compound & case & method & remark & mean nearest-neighbor distance of Sc [Å] & shortest nearest-neighbor distance of Sc [Å] & longest nearest-neighbor distance of Sc [Å] & displacement of Sc from the lattice site [Å] & mean nearest-neighbor distance of the replaced atom in the undoped host [Å] \\
\hline
GaN (space group P6_3mc) doped with 6.1×10²⁰ cm⁻³ of Sc replacing 1.39% of the Ga atoms & ordered doping, neutral 3m-symmetry centers, lattice parameters constrained to those of the undoped r2SCAN crystal & r2SCAN meta-GGA & not checked against measurements & 2.060 & 2.056 & 2.072 & 0.04 & 1.948 \\